First-principles data

1. monoclinic Ba6Au2NS (P2_1/c): r2SCAN+rVV10 mean atomic volume 34.8 Å^3/atom
2. orthorhombic Ba2CuNpS5 (Cmc2_1): r2SCAN+rVV10 mean atomic volume 25.3 Å^3/atom
3. monoclinic Sc2W3Ge4 (P2_1/c): r2SCAN mean atomic volume 16.5 Å^3/atom
4. monoclinic Tl6At5Br (C2/m): r2SCAN+rVV10 mean atomic volume 42.5 Å^3/atom
5. monoclinic Ti8C4N3 (C2/m): r2SCAN mean atomic volume 10.4 Å^3/atom
6. orthorhombic KPtGe2 (Cmcm): r2SCAN mean atomic volume 23.4 Å^3/atom
7. cubic Mg4Ir7Si6 (Im-3m): r2SCAN mean atomic volume 14.8 Å^3/atom
8. Rh3Pd2 (R-3m): r2SCAN mean atomic volume 14.2 Å^3/atom
9. monoclinic RhIBr2 (C2/m): r2SCAN+rVV10 mean atomic volume 28.0 Å^3/atom
10. Cd3NpO6 (R-3): r2SCAN mean atomic volume 14.4 Å^3/atom
11. tetragonal Cs2(N3)Cl (P4/mbm): r2SCAN+rVV10 mean atomic volume 25.2 Å^3/atom
12. monoclinic C10H18CdN4O8 (C2/m): r2SCAN+rVV10 mean atomic volume 8.8 Å^3/atom
13. trigonal CsLiPaCl6 (P-31c): r2SCAN+rVV10 mean atomic volume 33.9 Å^3/atom
14. ZrPd5Sn (P4/mmm): r2SCAN mean atomic volume 17.3 Å^3/atom
15. F (Cmce): r2SCAN+rVV10 mean atomic volume 13.0 Å^3/atom
16. cubic La2CuIn (Fm-3m): r2SCAN mean atomic volume 28.4 Å^3/atom
17. monoclinic LaGaP (C2/m): r2SCAN+rVV10 mean atomic volume 24.8 Å^3/atom
18. rhombohedral FrAtCl2 (R-3m): r2SCAN+rVV10 mean atomic volume 36.6 Å^3/atom
19. PrTl (Pm-3m): r2SCAN mean atomic volume 30.0 Å^3/atom
20. ScH2Cl (R-3m): r2SCAN+rVV10 mean atomic volume 11.9 Å^3/atom
21. triclinic SrCa3Ni (P-1): r2SCAN+rVV10 mean atomic volume 35.8 Å^3/atom
22. orthorhombic Zr3Co2Ru (Cmmm): r2SCAN mean atomic volume 16.8 Å^3/atom
23. K2LiAlCl6 (Fm-3m): r2SCAN mean atomic volume 23.2 Å^3/atom
24. monoclinic Mg2TiNbN4 (P2/m): r2SCAN mean atomic volume 10.1 Å^3/atom
25. monoclinic AgGa2VO6 (C2/c): r2SCAN mean atomic volume 13.6 Å^3/atom
26. orthorhombic La2ZnInSe5 (Cmc2_1): r2SCAN+rVV10 mean atomic volume 25.1 Å^3/atom
27. tetragonal Zr2Ir2Sn (P4/mbm): r2SCAN mean atomic volume 19.0 Å^3/atom
28. rhombohedral SrMg2Zn2Si2 (R-3m): r2SCAN mean atomic volume 19.9 Å^3/atom
29. monoclinic BaNpMoO6 (C2): r2SCAN+U mean atomic volume 16.7 Å^3/atom
30. tetragonal K2RaPtO4 (I-4m2): r2SCAN mean atomic volume 18.2 Å^3/atom
31. trigonal Hf3ZrBi2As2 (P3m1): r2SCAN mean atomic volume 22.6 Å^3/atom
32. tetragonal CoPa4O10 (I4/m): r2SCAN+U mean atomic volume 12.8 Å^3/atom